{"formula": "C2SbSc4Sn", "sg": "#187", "xc": "r2SCAN+D3(BJ)-ATM+SOC", "remark": "doubtful: it includes the strain energy of another functional's geometry", "ΔE_f [eV/atom]": -0.90}
{"formula": "BaCu4Mg4Sr", "sg": "#65", "xc": "AM05", "remark": "doubtful: it includes the strain energy of another functional's geometry", "ΔE_f [eV/atom]": 0.01}